Simulation summary

We ran r2SCAN meta-GGA on pyrargyrite (silver thioantimonite) and found that its electronic part of the relative permittivity at the r²SCAN level is 8.54.